Simulation summary

gas-phase reaction BH3(PH3) → BH3 + PH3 by PBE0-D3(BJ) -> B-P internuclear distance to the outgoing ligand in the undissociated reactant 1.911 Å, overall Wiberg-Mayer bond order between the leaving ligand and the rest of the complex 0.98, relaxed force constant of the bond that breaks 179 N/m, q_Bader(leaving ligand) in the reactant 0.08 e, vertical electronic dissociation energy (unrelaxed fragments) 183 kJ/mol
gas-phase reaction BF3(PMe3) → BF3 + PMe3 by PBE0-D3(BJ) -> B-P internuclear distance to the outgoing ligand in the undissociated reactant 2.059 Å, overall Wiberg-Mayer bond order between the leaving ligand and the rest of the complex 0.72, relaxed force constant of the bond that breaks 108 N/m, q_Bader(leaving ligand) in the reactant 0.26 e, vertical electronic dissociation energy (unrelaxed fragments) 212 kJ/mol
gas-phase reaction BBr3(PH3) → BBr3 + PH3 by PBE0-D3(BJ) -> B-P internuclear distance to the outgoing ligand in the undissociated reactant 1.951 Å, overall Wiberg-Mayer bond order between the leaving ligand and the rest of the complex 0.90, relaxed force constant of the bond that breaks 171 N/m, q_Bader(leaving ligand) in the reactant 0.18 e, vertical electronic dissociation energy (unrelaxed fragments) 165 kJ/mol